HSE06 predicts that S on N's site next to a vacancy of Ga in wurtzite GaN (space group P63mc) (charge -1, spin 1/2, about C1 symmetry, nucleus: N with 3 Ga at 1.93 to 1.94 Å, with the most spin) has a smallest-magnitude principal value of the ¹⁴N hyperfine tensor of -0.81 MHz, a ¹⁴N principal hyperfine coupling constant (middle by magnitude) of -0.89 MHz, a principal ¹⁴N hyperfine coupling constant of largest magnitude of 117 MHz and a core contribution to A_iso(¹⁴N) of -39.9 MHz.
HSE06 gives Ir on Al's site in wurtzite AlN (space group P63mc) (charge +1, spin 1/2, about C1 symmetry, nucleus: N with 3 Al at 1.87 to 1.92 Å and 1 Ir at 1.99 Å, 1.99 Å from the atom with the most spin) a smallest-magnitude principal value of the ¹⁴N hyperfine tensor of 2.60 MHz, a ¹⁴N principal hyperfine coupling constant (middle by magnitude) of 4.96 MHz, a principal ¹⁴N hyperfine coupling constant of largest magnitude of 23.0 MHz and a core contribution to A_iso(¹⁴N) of -5.04 MHz.
HSE06 predicts that silicon on the boron site neighboring beryllium on the boron site in hexagonal boron nitride (at the measured lattice, charge -1, spin 1/2, about C1 symmetry, nucleus: N with 2 B at 1.42 to 1.43 Å and 1 Si at 1.70 Å, 1.7 Å from the atom with the most spin) (remark: this charge is never the stable one) has a smallest-magnitude principal value of the ¹⁴N hyperfine tensor of 17.7 MHz, a ¹⁴N principal hyperfine coupling constant (middle by magnitude) of 18.0 MHz, a principal ¹⁴N hyperfine coupling constant of largest magnitude of 25.8 MHz and a core contribution to A_iso(¹⁴N) of -2.09 MHz.
HSE06 predicts that silicon on the hafnium site neighboring nitrogen on the oxygen site in hafnon (hafnium silicate) (charge 0, spin 1/2, about Cs symmetry, nucleus: N with 2 Si at 1.78 to 1.93 Å and 1 Hf at 2.41 Å, part of the defect and with the most spin) has a smallest-magnitude principal value of the ¹⁴N hyperfine tensor of -6.70 MHz, a ¹⁴N principal hyperfine coupling constant (middle by magnitude) of -8.44 MHz, a principal ¹⁴N hyperfine coupling constant of largest magnitude of 114 MHz and a core contribution to A_iso(¹⁴N) of -41.2 MHz.
HSE06 predicts that a hydrogen interstitial neighboring nitrogen on the oxygen site in bixbyite yttrium oxide (charge -1, spin 1/2, about C1 symmetry, nucleus: N with 1 H at 1.03 Å and 4 Y at 2.32 to 2.43 Å, part of the defect, 2.43 Å from the atom with the most spin) (remark: this charge is never the stable one) has a smallest-magnitude principal value of the ¹⁴N hyperfine tensor of 2.84 MHz, a ¹⁴N principal hyperfine coupling constant (middle by magnitude) of 2.89 MHz, a principal ¹⁴N hyperfine coupling constant of largest magnitude of 3.55 MHz and a core contribution to A_iso(¹⁴N) of -0.12 MHz.
HSE06 gives chromium on the silicon site in sinoite (disilicon dinitride oxide) (charge 0, spin 1, about C1 symmetry, nucleus: N with 2 Si at 1.71 Å and 1 Cr at 1.83 Å, 1.83 Å from the atom with the most spin) a smallest-magnitude principal value of the ¹⁴N hyperfine tensor of -3.19 MHz, a ¹⁴N principal hyperfine coupling constant (middle by magnitude) of -4.74 MHz, a principal ¹⁴N hyperfine coupling constant of largest magnitude of -6.83 MHz and a core contribution to A_iso(¹⁴N) of -0.04 MHz.
HSE06 gives nitrogen on the oxygen site neighboring magnesium on the aluminum site in α-alumina (space group No. 167) (charge -1, spin 1/2, about C1 symmetry, nucleus: N with 3 Al at 1.86 to 1.96 Å and 1 Mg at 2.18 Å, part of the defect and with the most spin) a smallest-magnitude principal value of the ¹⁴N hyperfine tensor of -19.6 MHz, a ¹⁴N principal hyperfine coupling constant (middle by magnitude) of -19.8 MHz, a principal ¹⁴N hyperfine coupling constant of largest magnitude of 97.2 MHz and a core contribution to A_iso(¹⁴N) of -38.0 MHz.